First-principles data

Within DFT-PBEsol, zinc blende AlN co-doped with 16.7% In and 16.7% Gd on the cation sites (stress-free, one quasi-random Al32In8Gd8N48 cell) (remark: not checked against measurements) is found to have an energy difference from the wurtzite phase, E − E_wurtzite of 39.0 meV per formula unit. Within r²SCAN+rVV10, Ca/Nb co-substituted GaN in the layered hexagonal phase, kept flat, with cation-site fractions of 16.7% and 8.33%, respectively (stress-free, one quasi-random Ga36Ca8Nb4N48 cell) (remark: not checked against measurements) is found to have an energy difference from the wurtzite phase, E − E_wurtzite of 320.4 meV per formula unit. zinc blende AlN with Ca on 25% of the cation sites and Ge on 25% of the cation sites (stress-free, one quasi-random Al24Ca12Ge12N48 cell) was studied in HSE06 on r²SCAN+rVV10 geometries (remark: not checked against measurements), where its energy difference from the wurtzite phase, E − E_wurtzite equals 101.7 meV per formula unit. Within r²SCAN+rVV10, In/Y co-doped rocksalt AlN with 12.5% In and 12.5% Y on the cation sites (stress-free, one quasi-random Al36In6Y6N48 cell) (remark: this method missed its lab check) is found to have an energy difference from the wurtzite phase, E − E_wurtzite of 403.2 meV per formula unit. zb-Zn0.67Mg0.33O:Ti with Ti on 4.17% of cation sites and compensating cation vacancies on 4.17% (stress-free, one quasi-random Zn28Mg16Ti2O48 cell) was studied in r²SCAN+rVV10 (remark: not checked against measurements), where its energy difference from the wurtzite phase, E − E_wurtzite equals 51.4 meV per formula unit. Within r²SCAN+rVV10, layered hexagonal (held flat) GaN with Li on 8.33% of the cation sites and Ta on 8.33% of the cation sites (stress-free, one quasi-random Ga40Li4Ta4N48 cell) (remark: not checked against measurements) is found to have an energy difference from the wurtzite phase, E − E_wurtzite of 263.0 meV per formula unit. Ge-doped rocksalt Zn0.67Mg0.33O with Ge on 4.17% of cation sites and charge-compensating cation vacancies on 4.17% (stress-free, one quasi-random Zn28Mg16Ge2O48 cell) was studied in HSE06 on r²SCAN+rVV10 geometries (remark: the same calculation in r2SCAN+rVV10 missed its lab check), where its energy difference from the wurtzite phase, E − E_wurtzite equals 53.2 meV per formula unit. zinc blende GaN co-doped with 6.25% Zn and 2.08% W on the cation sites (stress-free, one quasi-random Ga44Zn3WN48 cell) was studied in HSE06 on r²SCAN+rVV10 geometries (remark: not checked against measurements), where its energy difference from the wurtzite phase, E − E_wurtzite equals 8.1 meV per formula unit. Within HSE06 on r²SCAN+rVV10 geometries, layered hexagonal (held flat) Zn0.67Mg0.33O with Sc on 4.17% of the cation sites and compensating vacancies on 2.08% of the cation sites (stress-free, one quasi-random Zn29Mg16Sc2O48 cell) (remark: not checked against measurements) is found to have an energy difference from the wurtzite phase, E − E_wurtzite of 32.6 meV per formula unit. rock salt ZnO with Na on 8.33% of the cation sites and Sc on 8.33% of the cation sites (stress-free, one quasi-random Zn40Na4Sc4O48 cell) was studied in DFT (LDA) (remark: the same calculation in r2SCAN+rVV10 missed its lab check), where its energy difference from the wurtzite phase, E − E_wurtzite equals 73.2 meV per formula unit. zinc blende AlN co-doped with 12.5% Ga and 12.5% Gd on the cation sites (stress-free, one quasi-random Al36Ga6Gd6N48 cell) was studied in DFT-PBEsol (remark: not checked against measurements), where its energy difference from the wurtzite phase, E − E_wurtzite equals 39.1 meV per formula unit. Within DFT-r2SCAN, zb-ZnO:Si with Si on 4.17% of cation sites and compensating cation vacancies on 4.17% (stress-free, one quasi-random Zn44Si2O48 cell) (remark: not checked against measurements) is found to have an energy difference from the wurtzite phase, E − E_wurtzite of 19.7 meV per formula unit. Within HSE06 on r²SCAN+rVV10 geometries, co-substituted layered hexagonal Al0.75Sc0.25N (no buckling allowed) with Ti at a cation fraction of 8.33% and C at an anion fraction of 8.33% (stress-free, one quasi-random Al32Sc12Ti4C4N44 cell) (remark: not checked against measurements) is found to have an energy difference from the wurtzite phase, E − E_wurtzite of 87.2 meV per formula unit. Within DFT-r2SCAN, Na/Al co-substituted ZnO in the layered hexagonal phase, kept flat, with cation-site fractions of 25% and 25%, respectively (stress-free, one quasi-random Zn24Na12Al12O48 cell) (remark: not checked against measurements) is found to have an energy difference from the wurtzite phase, E − E_wurtzite of 55.1 meV per formula unit. zinc blende GaN co-doped with 8.33% Mg and 8.33% Sn on the cation sites (stress-free, one quasi-random Ga40Mg4Sn4N48 cell) was studied in r²SCAN+rVV10 (remark: not checked against measurements), where its energy difference from the wurtzite phase, E − E_wurtzite equals 5.6 meV per formula unit. Within HSE06 on r²SCAN+rVV10 geometries, rock salt Al0.75Sc0.25N with C on 2.08% of the anion sites and O on 2.08% of the anion sites (stress-free, one quasi-random Al36Sc12CN46O cell) (remark: the same calculation in r2SCAN+rVV10 missed its lab check) is found to have an energy difference from the wurtzite phase, E − E_wurtzite of 170.4 meV per formula unit.